First-principles data

With r2SCAN+rVV10, we obtain for the band of the O-H stretch of weakly hydrogen-bonded OH bonded to Hf and Si (one mode per cell) at the reacting site after the step O-HfCl3* + tBuOH → O-HfCl2(OtBu)* + HCl (earlier: HfCl4 binds at O-H and loses Cl as HCl) on low-cristobalite SiO2(101) (single-silanol coverage: 4.9 nm⁻²) (1.6 nm² cell) (remark: such values missed their lab check in r2SCAN+rVV10; the product may have lower forms) a harmonic normal-mode frequency of 3621 1/cm and a harmonic wavenumber with deuterium substituted for hydrogen of 2636 1/cm.